First-principles data

* C–C bond cleavage in star-shaped C4* to give CCC* + C* on the Si-terminated NbSi2(10-12) surface, star-C4: three bare carbon atoms around a fourth: rev-vdW-DF2 (remark: this method missed its lab check; the surface itself rearranges) activation barrier relative to the adsorbed reactant 0.91 eV
* the gas-phase reaction Mo(NEtMe)6 → Mo(NHMe)(NEtMe)5 + C2H4: transition-state theory on ωB97M(2)//PBE0-D3(BJ) (remark: not checked against measurements; far from the other functionals) log10 of the high-pressure-limit unimolecular rate constant k∞ in s⁻¹ at 200 °C -20.2, log10 of the high-pressure-limit unimolecular rate constant k∞ in s⁻¹ at 300 °C -14.2, log10 of the high-pressure-limit unimolecular rate constant k∞ in s⁻¹ at 400 °C -10.0
* the gas-phase ion-pair formation e⁻ + CH2F2 → CHF2⁺ + H⁻ + e⁻: PBE0-D3(BJ)//ωB97X-D3(BJ) (remark: not checked against measurements) thermodynamic threshold (T = 0 K) 12.32 eV
* zinc oxide, zinc vacancy neighboring aluminum replacing zinc, charge -1, atom: Al with 4 O at 1.73 to 1.80 Å, part of the defect: r2SCAN ΔSCF (remark: such values missed their lab check, which had only other elements) ΔEB(Al 2p) relative to Al_Zn (q = +1) -1.03 eV, initial-state Al 2p binding-energy shift with respect to the Al_Zn defect with charge +1 -1.05 eV, core-hole screening contribution to the Al 2p binding-energy shift with respect to substitutional Al_Zn with charge +1 0.02 eV
* low-density non-crystalline InGaZnO4 (mass density 5.53 g/cm³), O atom (bonded to 2 In and 2 Zn at 1.91 to 2.29 Å), defect-free, melt-quenched sample 1: HSE06 on r2SCAN geometries (remark: such values missed their lab check; a learned potential made the glass) C_Q (e²qQ/h) of ¹⁷O -1.94 MHz
* SiC in P63mc, Hf on Si's site at the triple Shockley stacking fault (5,3) on (0001), 4H polytype, Zhdanov numbers counted towards the Si face, charge 0: r2SCAN (VASP) (remark: not checked against measurements) segregation energy at the site closest to the fault plane (relative to the bulk cubic site, negative if bound) 0.195 eV, ΔE_seg (most stable site near the fault vs. bulk cubic site, < 0 if bound) 0.012 eV
* an antiparallel bilayer of GaS on H-MoTe2 in AbA BaaB stacking, sites lettered from the bottom, anions in capitals, strained to a common lattice: r2SCAN+rVV10 (remark: not checked against measurements) interlayer distance between facing atomic planes 3.416 Å, potential step (top vacuum minus bottom vacuum) 26.6 mV, interlayer shear mode (SM) frequency for rigid layers 15.1 cm^-1, wavenumber of the rigid-layer breathing mode 27.3 cm^-1, electron transfer from the bottom layer to the top layer -0.15 ×10¹² cm⁻²
* gas-phase dissociative electron attachment e⁻ + SiEt2Cl → SiEtCl + C2H5⁻: PBE0-D3(BJ)//ωB97X-D3(BJ) (remark: not checked against measurements) thermodynamic threshold (T = 0 K) 2.73 eV
* first transition state (TS1) for breaking the Si-N bond of the Si3N4 model cluster Si(NHSiH3)2F-NHSiH3 with OH⁻(aq), 3 further explicit waters, etchant at 1 mol/L, associative path; at this point: Si-O forms and H transfer: ωB97M-V/SMD//B3LYP-D4 Wiberg bond index of the Si–N bond to the leaving group 0.78, IAO atomic charge at the Si centre 1.79 e, IAO atomic charge on the departing N atom -1.18 e, Wiberg bond index of the forming Si–O bond 0.20
* amorphous In-Zn-O with In:Zn = 1:1, Zn atom (bonded to 4 O; 3.41 Å from the defect) at an O vacancy holding one H (charge +1; as H on metal; the missing O was bonded to 2 In and 1 Zn; nearest metals Zn at 1.9 Å, In at 1.9 Å, In at 2.1 Å, Zn at 3.4 Å and Zn at 3.5 Å): r²SCAN (remark: such values missed their lab check; a learned potential made the glass) ⁶⁷Zn quadrupolar coupling constant C_Q 19.9 MHz, electric field gradient asymmetry parameter 0.78
* CCHCH(O)CH2CC adsorbed on the W(110) surface: rev-vdW-DF2 Bader charge on the adsorbate (net) -3.00 e, adsorbate-induced work function change, one adsorbate per 1.14 nm² -0.52 eV, highest unscaled harmonic adsorbate frequency ω_max 2998 cm^-1
* amorphous-phase Ga2O3, O atom (bonded to 3 Ga; 3.06 Å from the defect) at interstitial H (charge -1; as H on metal; nearest metals Ga at 1.5 Å, Ga at 1.9 Å, Ga at 2.9 Å, Ga at 3.2 Å and Ga at 3.3 Å): r²SCAN (remark: such values missed their lab check; a learned potential made the glass; usually not the lowest form at this charge) C_Q (e²qQ/h) of ¹⁷O 5.64 MHz, electric field gradient asymmetry parameter 0.55
* gas-phase reaction [Mo(NMe2)5]2 → 2 Mo(NMe2)5: PBE0-D3(BJ) (remark: not checked against measurements; a ground state's spin is unsure; the dimer is a loose pair) enthalpy change of dissociation at 298 K 32.2 kJ mol⁻¹, ΔS(298 K, 1 bar) for the reaction 199 J/(mol K)
* bare Ru(0001), band of the antisymmetric Si-C stretch of CH3 bonded to Ru and Si (one mode per cell) at the reacting site before the step Cl* + SiMe3* → SiMe3Cl (earlier: SiMe3Cl dissociates at its bond to Cl), 1.0 nm² cell: r2SCAN+rVV10 (remark: such values missed their lab check in r2SCAN+rVV10) harmonic wavenumber 626 cm^-1, vibrational wavenumber in the harmonic approximation with hydrogen exchanged for deuterium 585 cm^-1
* free-standing (101) slab of tetragonal (P42/nmc) ZrO2 with 5 cation layers, indexed with a = 3.6 Å, b = 3.6 Å, c = 5.2 Å, clean slab biaxially strained by +3%: r2SCAN+rVV10 (remark: not checked against measurements; it may have no barrier to the lower form; only metastable; the k-mesh can miss a band edge) two-surface average ionization energy (IE) 6.93 eV, Eea averaged over the two sides 2.67 eV, calculated VBM–CBM gap (counting any surface states) 4.26 eV
* cubic cobalt monosilicide in P2_13, #198, phosphorus replacing cobalt: LAK + defect scattering theory (remark: not checked against measurements; only the initial slope, as a whole at.% may add far less; may not be converged with the cell's size) residual resistivity increase per at.% of defects, dilute limit 2760 μΩ cm per at.%
* cubic scandium trialuminide in Pm-3m, #221, isolated [100] wire in vacuum, 0.65 nm in diameter,, 8 atoms/cell, cell formula Al6Sc2, 300 K, I ∥ wire axis: RPBE on rescaled r2SCAN geometries (remark: not checked against measurements) ballistic conductance Gb 3.72 G₀, ballistic Landauer conductance per cross-sectional area G/A 0.843 ×10¹⁵ S/m², ballistic conductance per unit area normalised by its bulk value 1.47, σ/σ_bulk (same constant τ) 0.730
* amorphous In-Al-O (In:Al = 2:1): r²SCAN (remark: a learned potential made the glass; not checked against measurements) mean In-O bond distance 2.185 Å, mean Al-O bond distance 1.811 Å, mean first-shell coordination number of In 5.49, mean first-shell coordination number of Al 4.40, mean first-shell coordination number of O 3.42
* dangling bond on a Ge atom back-bonded to three Ge atoms, with H added, near the interface between HfO2 and Ge(001), 0.6 Å into the germanium from its lower (001) interface with HfO2 (interface 2): HSE (remark: one site in one model; shallow levels aren't counted; a lower structure may be missing) stable defect charge state q from VBM to CBM of Ge 0.00 e
* wurtzite-structure Al0.75Sc0.25N with 8.33% of its cation sites occupied by Y, film orientation (0001), biaxial strain -1%, one Al32Sc12Y4N48 SQS, switching path: uniform, via layered hexagonal: HSE06 on r2SCAN+rVV10 geometries (remark: not checked against measurements) barrier height for polarization switching 338.0 meV per formula unit
* Si(111) with 100% of its topmost atoms present as Si–H (one H each), band of the antisymmetric C-H stretch of CH3 bonded to N (6 modes per cell) at the reacting site after the step Si-H* + Hf(NEtMe)4 → Si-Hf(NEtMe)3* + HNEtMe, cell covering 1.2 square nanometres: r2SCAN+rVV10 (remark: not checked against measurements; this method's intensities are noisy on Si and Ge, and weak ones by twofold or more; the product may have lower forms) infrared intensity per cell for polarization perpendicular to the surface 43 km/mol
* hydroxylated m-HfO2(-111) with 2.3 terminal and 2.3 bridging OH groups per nm², reaction O-H* + O-Hf(NEt2)3* → (O)2Hf(NEt2)2* + HNEt2 (later ligand exchange; following O-H* + Hf(NEt2)4 → O-Hf(NEt2)3* + HNEt2; the grafted Hf is bonded to two O of the surface), cell cross-section 1.31 nm² parallel to the surface: transition-state theory on HSE06-D3(BJ)//r2SCAN+rVV10 (remark: r2SCAN+rVV10 missed its lab check on barriers; a higher saddle may lie on the way; the products lie above the transition state) log10 of the rate coefficient for crossing the barrier, in s⁻¹, at 100 °C 4.0, log10 of the rate coefficient for crossing the barrier, in s⁻¹, at 200 °C 5.9, log10 of the rate coefficient for crossing the barrier, in s⁻¹, at 300 °C 7.1, log10 of the rate coefficient for crossing the barrier, in s⁻¹, at 400 °C 8.0
* amorphous In-Zn-O with In:Zn = 5:1, O atom (neighbours In at 2.03 Å (which has 5 O), In at 2.08 Å (6 O), In at 2.13 Å (6 O); H at 2.20 Å; 2.2 Å from the defect) at interstitial H (charge 0; as H on metal; nearest metals In at 2.0 Å, In at 2.1 Å, Zn at 3.1 Å, In at 3.2 Å and In at 3.5 Å): HSE06 on r2SCAN geometries (remark: a learned potential made the glass; the structure isn't a minimum in HSE06; this form is never the stable one in HSE06) s-channel spin population in the atom's projector augmented-wave sphere 0.007 electrons, spin-up minus spin-down p occupancy of the atom's PAW sphere 0.178 electrons
* C at the Σ3 (112)[1-10] symmetric tilt grain boundary (coherent twin) in bcc Mo, at interstitial sites, 1.37 atoms nm⁻² of solute: PBEsol + Landauer transport (remark: the same calculation in r2SCAN missed its lab check on pure metals' clean boundaries) change in specific resistance relative to the clean grain boundary 0.029 fΩ m², RA product 0.671 fΩ m², average electron reflection coefficient 45.4 %, specific Landauer conductance (per unit area) 0.6772 ×10¹⁵ S/m²
* the aqueous cleavage of the Ge-Ge bond of Ge(SiH3)2(OH)-GeH3 (a cluster model of SiGe) by HF2⁻, 3 further explicit waters, etchant at 1 mol/L, direct path with no adduct: LC-ωPBE-D3(BJ)/SMD//B3LYP-D4 (remark: this method missed its lab check) free energy of the pre-reaction complex with respect to the isolated reactants at 25 °C 21.7 kJ mol⁻¹, G(TS1) − G(separated reactants) for Ge-F formation and Ge-Ge cleavage at 25 °C 145.0 kJ mol⁻¹, Gibbs energy of the first intermediate relative to the separated reactants (with the bond broken and a new group on the center, 25 °C) 138.8 kJ/mol, relative free energy ΔG of transition state 2 (Ge–F bond making accompanied by 2 H transfers) at 25 °C with the separated reactants taken as zero 156.8 kJ mol⁻¹, relative Gibbs energy ΔG of INT2 (bond cleaved, incoming group bound to the central atom, 25 °C, separated reactants as zero) 150.3 kJ mol⁻¹, relative free energy of the product complex (PC) at 25 °C, with the sum of the isolated reactants set to zero 18.2 kJ mol⁻¹
* polar orthorhombic (Pca21) ZrO2 with Ti on 9.38% of the cation sites, zero pressure, one Zr29Ti3O64 SQS: r2SCAN+rVV10 (remark: not checked against measurements) tr(ε∞)/3 5.19
* the gas-phase dissociative ionization e⁻ + H2CN → HCN + H⁺ + 2 e⁻, parent molecule: methaniminyl radical: r2SCAN-D4//ωB97X-D3(BJ) (remark: not checked against measurements) thermodynamic threshold (T = 0 K) 14.99 eV
* β-Si3N4(0001) with 6.0 NH2 and 6.0 NH per nm², etch step (*N)2GeF2 + HF(g) + H2O(g) → (*N)GeF3···*NH + H2O(g) (HF adding across the Ge-N back bond, with H2O as the proton's relay; once the site has reacted with 1 HF; Ge in place of the reacting Si atom; the site also has a dative bond to *NH2), 1.50 nm² cell: rev-vdW-DF2//r2SCAN+rVV10 (remark: r2SCAN+rVV10 missed its lab check on barriers; a lower adsorbed state, with the proton already passed, may exist) intrinsic activation barrier (referenced to the adsorbed reactants) 0.71 eV
* the aqueous cleavage of the Ga-As bond of Ga(OH)2(H2O)-AsH2 (a cluster model of GaAs) by water, 4 further explicit waters, in pure water, hydrolysis: ωB97M-V/C-PCM//B3LYP-D4 (remark: this method missed its lab check; in ωB97M-V/SMD it lies below a neighboring minimum, so is no barrier from that side; includes the metal's uptake of water; the metal may hold too few waters) G_rel(TS2) at 25 °C (Ga–As bond rupture, isolated reactants = 0) 28.5 kJ mol⁻¹
* α-quartz silica, selenium replacing oxygen, charge -1, spin 1/2, about C1 symmetry, nucleus: O with 2 Si at 1.58 to 1.67 Å, 1.67 Å from the atom with the most spin: HSE (remark: this charge is never the stable one) isotropic ¹⁷O HFCC -22.5 MHz, uniaxial hyperfine constant b of the oxygen-17 nucleus (A∥ = a + 2b) -1.59 MHz, ¹⁷O quadrupole coupling constant -5.47 MHz, asymmetry parameter η 0.31, net unpaired spin inside the atomic Voronoi polyhedron 0.013 electrons, net s-electron spin within the atom's projector augmented-wave sphere 0.002 electrons
* substitutional Ge at the Ti site 1.3 Å below the Al-terminated Al3Ti(110) surface, Ge does not stay on-site when relaxed: RPBE on rescaled rev-vdW-DF2 geometries (remark: the same calculation in rev-vdW-DF2 missed its lab check on pure metals) reaction energy ΔE for host + Ge(s) → Ge-substituted host + Ti(s) 1.95 eV, energy of the impurity at this site relative to the same kind of site 4.0 Å deep (negative means more stable here) -0.02 eV
* aqueous Ge-Si scission with OH⁻ as the etching species (Ge(SiH3)F2-SiH3 cluster for SiGe), explicit solvation by 3 further H2O, 1 mol dm⁻³ etchant, by an associative mechanism: ωB97M-V/SMD//B3LYP-D4 (remark: this method missed its lab check; no saddle was found, so a constrained structure stands in for it) ΔG‡(TS1) vs. separated reactants (Ge–O formation, 25 °C) 28.1 kJ mol⁻¹